DFT results

compound, symmetry, system, theory, remark, result
GdVO4, "I41/amd, #141", -0.75% biaxial strain in the (100) plane, PET-OMat-S (machine-learned potential), -, energy difference ΔE with respect to the unstrained lattice 1.471 meV per atom; half-trace of the in-plane stress tensor (compression negative) -2.234 GPa
CoMoSe4, P2/c, -, PET-OMat-S (machine-learned potential), without LO-TO splitting, top zone-centre optical mode 277 cm-1
LiNbO3-type ZnSnO3, -, -, GLLB-SC, doubtful, direction-averaged hole mass m_h (harmonic mean) 2.405 m_e
Ni6SiSb, "P4/mmm, #123", -, MACE-MPA-0 (machine-learned potential), -, bulk modulus B 182 GPa
Ti3V3Ir2, "R32, #155", -, r2SCAN, -, average volume per atom 14 Å^3/atom
Bi3InS6, "R-3m, #166", R-3m order with 17% unlike pairs, r2SCAN+D3(BJ), -, ρ_calc 6.176 g cm⁻³; average nearest-neighbour interatomic distance 2.718 angstrom; lattice constant a 3.958 angstrom; c 111.1 angstrom
WMg6, "Fm-3m, #225", -, PET-OMat-S (machine-learned potential), -, longitudinal acoustic velocity (polycrystalline average) 5.156 km/s; v_t (polycrystal) 3.037 km/s; Debye temperature Θ_D from the average sound velocity 358.7 K
Cd2Pb3Sn3S8, "Pmm2, #25", -, HSE06, -, calculated direct band gap 0.174 eV
Bi2Ir2O7, Fd-3m, +1.5% biaxial strain in the (111) plane, r2SCAN-L, -, DOS within ~0.4 eV of E_F 0.366 states/eV per atom; energy difference ΔE with respect to the unstrained lattice 5.237 meV per atom; half-trace of the in-plane stress tensor (compression negative) 4.600 GPa
In3GaAl2As6, "Cm, #8", -1.2% biaxial strain in the (001) plane, HSE06, -, calculated E_g 1.3 eV
KBrCl6, C2/m, -, PBEsol, doubtful: it relaxed to a cell whose proportions differ from the given one's by over 8%, E_f -0.6 eV atom⁻¹
Hf6CuAuAl4, "I4/mmm, #139", -, r2SCAN+rVV10, -, DOS within ~0.4 eV of E_F 0.652 states/eV per atom